Formula	Functional	Remark	Thermochemical onset at 0 K [eV]
the gas-phase dissociative electron attachment e⁻ + GaMe(OH)2 → GaMe(OH) + OH⁻	CCSD(T)//ωB97X-D3(BJ)	not checked against measurements	2.80